cubic LiFeH3 in No. 221 by r²SCAN → theoretical band gap 0.69 eV
defect chalcopyrite CdGa2Te4 in I-4 by rev-vdW-DF2 → formation energy -0.33 eV/atom
triclinic AgMnF6 in No. 2 by r2SCAN+rVV10 → density 4.71 g/cm³, energy above competing phases -60 meV/atom, cohesive energy 3.68 eV/atom
Cs4RbAu5 in P4/m by r²SCAN → electronic permittivity by r2SCAN 5.42
orthorhombic silver iodate (AgIO3) in No. 19 by DD-r2SCANH with spin-orbit coupling → theoretical band gap 4.88 eV [measured: AgIO3 (Pca21): band gap = 3.4 eV (approximate value)]
K3MnCl5 in P63/mcm by r2SCAN+rVV10 → density 2.54 g/cm³, energy above competing phases 63 meV/atom, cohesive energy 3.47 eV/atom
monoclinic Hg3In2Te4 in No. 15 by r2SCAN+rVV10 → magnetic moment 0.00 μB/atom
Ba2Lu2O5 in Pbam by HSE06 → formation energy -3.17 eV/atom
triclinic tungsten oxide tetrafluoride (WOF4) in No. 2 by r2SCAN+D4 → theoretical band gap 4.76 eV
orthorhombic KMn2GaO6 in No. 63, transition: Curie by r2SCAN+U fit to orders, Monte Carlo → Curie temperature by the fit to orders 33 K
ellisite (Tl3AsS3) by PBE → density 6.36 g/cm³, energy above competing phases 11 meV/atom, cohesive energy 2.91 eV/atom [measured: density = 7.18 g/cm³ (ellisite, calculated from X-ray cell)]
orthorhombic K2ZrSiO5 in No. 62 by r²SCAN → magnetic moment 0.00 μB/atom
rhombohedral Ca4VO5 in No. 166, transition: Néel by r2SCAN+U fit to orders, Monte Carlo → Néel temperature by the fit to orders 191 K
hexagonal Y6FeTe2 in No. 189 by PBEsol → magnetic moment 0.05 μB/atom
orthorhombic EuPtCd2 in No. 63 by r²SCAN → density 10.34 g/cm³, energy above competing phases -22 meV/atom, cohesive energy 3.16 eV/atom, states at Fermi level 0.65 per eV per atom
cubic NiGa in No. 198 by PBE → magnetic moment 0.00 μB/atom